Simulation summary

The recoil ejection of Si from the surface of α-cristobalite SiO2(101) with 4.9 single silanols per nm², then modified (OH replaced by Cl: 1.2 per nm²) (30.48 eV primary knock-on atom Si, 2.77 Å deeper than the outermost atom, 4 Si–O bonds to the slab, directed along the normal toward vacuum, 1.63 nm² cell, 0 K, one simulation) was studied in r²SCAN molecular dynamics, where its height of the Si atom above its initial position at 35.39 fs equals 3.58 angstrom, its height of the Si atom above its initial position at 42.57 fs equals 4.01 angstrom, its height of the Si atom above its initial position at 53.07 fs equals 4.56 angstrom, its height of the Si atom above its initial position at 63.57 fs equals 5.04 angstrom and its height of the Si atom above its initial position at 75.57 fs equals 5.55 angstrom.